Simulation summary

ordered SrTa0.5Nb0.5NO2 (I4)
functional: LDA
remark: doubtful: it includes the strain energy of another functional's geometry
energy of mixing from SrNbNO2 and SrTaNO2 in the I4cm structure: 1.938 meV/atom